Computed values

* N at 3.5 atoms per nm² sandwiched between hcp Ru(0001) leads, listed from the bottom up, close-packed rows parallel: DFT (r2SCAN) (remark: an idealized interface) average net charge of the interlayer's nitrogen atoms from Bader partitioning -1.12 e, d_min(N-Ru) 2.02 Å
* trisilylamine adsorbed on dried amorphous SiO2, with strained, exposed Si and 1.4 free OH per nm², coverage 0.69 per nm², intact: r2SCAN+rVV10 (remark: one small patch, and a learned potential made the glass; the surface is metastable, as it has a lower form; at best metastable, as a reacted form is lower in r2SCAN+rVV10) surface deformation energy 1.07 eV, distortion energy of the adsorbate, E_dist,ads 0.68 eV, interaction energy between the distorted adsorbate and distorted surface -2.98 eV, E_ads,nl (nonlocal dispersion part of the adsorption energy) -0.43 eV
* cubic TiC (Fm-3m, No. 225), Au diffusion via vacancies, on C's site, paired with a vacancy of C, rich limits set by the pure elements or spontaneous vacancies, ignoring other compounds: RPBE on r2SCAN geometries (remark: the same calculation in r2SCAN missed its lab check; diffusion in real samples may be far faster) Q with thermal equilibrium vacancies (Ti-rich limit) 2.76 eV, Q with thermal equilibrium vacancies (C-rich limit) 3.26 eV
* the gas-phase ion-pair formation e⁻ + AlMeCl2 → AlMeCl⁺ + Cl⁻ + e⁻: ωB97M-V//ωB97X-D3(BJ) (remark: not checked against measurements) thermochemical threshold at 0 K 8.41 eV